{"compound": "SrLuAgTe3", "space_group": "Cmcm", "method": "r2SCAN+rVV10", "modulus of rigidity [GPa]": 17, "elastic modulus [GPa]": 46}
{"compound": "V2Ru3Si", "space_group": "P-3m1", "method": "DFT (r2SCAN)", "modulus of rigidity [GPa]": 131, "elastic modulus [GPa]": 338}